According to r²SCAN+rVV10, CoPd2Te6 (cobalt palladium telluride) in C2/m, no. 12 has a Co 3d electron count per atom (filled states) of 8.0, an occupied Co 3d band center relative to the Fermi level of -1.73 eV, a Pd 4d electron count per atom (filled states) of 9.1, an occupied Pd 4d band center relative to the Fermi level of -3.94 eV, a Te 5s electron count per atom (filled states) of 1.9 and an occupied Te 5s band center relative to the Fermi level of -11.68 eV.
At the r²SCAN+rVV10 level, Rb6AlSb3 (rubidium aluminum antimonide) in P2_1/m, no. 11 shows a Rb 4p electron count per atom (filled states) of 6.0, an occupied Rb 4p band centre relative to the VBM of -12.44 eV, an Al 3p electron count per atom (filled states) of 2.1, a Sb 5s electron count per atom (filled states) of 1.7, an occupied Sb 5s band centre relative to the VBM of -8.23 eV and a Sb 5p electron count per atom (filled states) of 4.5.